DFT results

[LDA] polar orthorhombic (Pca2_1) HfO₂, Mg on 3.12% of cation sites, compensating O vacancies on 1.56% of O sites, uncompensated O vacancies on 1.56% of O sites, zero external stress, single Hf₃₁MgO₆₂ SQS cell, lowest-lying free (unconstrained) switching path found, 32-f.u. cell (remark: not checked against measurements; may be too high; a path that begins at a vacancy wasn't tried): barrier height for polarization switching = 53.6 meV per formula unit
[r2SCAN] wurtzite GaN alloyed with Cr at 16.7% of the cation sites, zero external stress, single Ga₄₀Cr₈N₄₈ SQS cell, lowest-lying free (unconstrained) switching path found, 48-f.u. cell (remark: not checked against measurements): barrier height for polarization switching = 113.8 meV per formula unit
[r2SCAN+rVV10] wurtzite GaN alloyed with Gd at 33.3% of the cation sites, film orientation (0001), -2% biaxial strain, single quasi-random Ga₃₂Gd₁₆N₄₈ supercell, lowest unconstrained path located for switching 48 formula units (remark: not checked against measurements): barrier height for polarization switching = 50.1 meV per formula unit
[r2SCAN] polar orthorhombic (Pca21) Hf0.5Zr0.5O2 with Sr on 3.12% of the cation sites and compensating vacancies on 1.56% of the O sites, (111) film at -2% biaxial strain, one quasi-random Zr16Hf15SrO63 cell, uniform polarization reversal with oxygen crossing the cation planes, through Pbcm (remark: not checked against measurements): barrier height for polarization switching = 142.2 meV per formula unit, energy difference between the reversed and initial states at fixed dopant positions = -0.1 meV per formula unit, spontaneous polarisation along c, taken as half the switched charge = 64.6 μC/cm²
[r2SCAN] ZrO₂:(Si,Ce) in the polar Pca2₁ phase, on 3.12% and 3.12% of cation sites respectively, zero external stress, single Zr₃₀SiCeO₆₄ SQS cell, concerted ferroelectric switching via tetragonal geometry (remark: not checked against measurements; probably an upper bound): barrier height for polarization switching = 4.3 meV per formula unit
[r2SCAN+rVV10] Y-substituted polar orthorhombic Hf₀.₇₅Zr₀.₂₅O₂ with Y on 12.5% of cation sites and 3.12% of the O sites vacant to compensate it, 0 GPa, one Hf₂₁Zr₇Y₄O₆₂ quasirandom supercell, spatially uniform +P to −P switching, cross-plane oxygen motion through Pbcm (remark: not checked against measurements): barrier height for polarization switching = 174.8 meV per formula unit, energy difference between the reversed and initial states at fixed dopant positions = 20.3 meV per formula unit, spontaneous polarisation along c, taken as half the switched charge = 70.4 μC/cm²
[PBEsol] Ga/La co-substituted wurtzite AlN with cation-site fractions of 12.5% Ga and 12.5% La, stress-free, single Al₃₆Ga₆La₆N₄₈ special quasirandom structure, collective polarization reversal through the hexagonal-BN-like intermediate (remark: not checked against measurements): barrier height for polarization switching = 264.6 meV per formula unit, energy difference between the reversed and initial states at fixed dopant positions = 2.6 meV per formula unit, spontaneous polarisation along c, taken as half the switched charge = 124.5 μC/cm²
[r2SCAN] o-Hf₀.₅Zr₀.₅O₂ (Pca2_1) anion-doped with Se on 1.56% of the anion sublattice, zero external stress, single Hf₁₆Zr₁₆O₆₃Se SQS cell, lowest-lying free (unconstrained) switching path found, 32-f.u. cell (remark: not checked against measurements): barrier height for polarization switching = 47.0 meV per formula unit